Simulation summary

Compound  Symmetry  Case  Method  Remark  Energy relative to the most stable terrace site [eV]
RuAl  Pm-3m, #221  atomic fluorine adsorbed on the (110) surface, unreconstructed vicinal (5 4 -1) surface, step along [1-11], 10.9 Å terraces, one F per 10.3 Å of step, F at mid-terrace bonded to 1 terrace Al and 1 terrace Ru  r2SCAN+rVV10 on rescaled PBEsol geometries  not checked against measurements; run without spin, though a magnetic state may lie lower  0.00
TiN  Fm-3m, #225  atomic copper adsorbed on the (100) surface, unreconstructed vicinal (501) surface, step along [010], 10.5 Å terraces, one Cu per 8.4 Å of step, Cu at mid-terrace bonded to 1 terrace N and 2 terrace Ti  PBEsol  not checked against measurements  0.00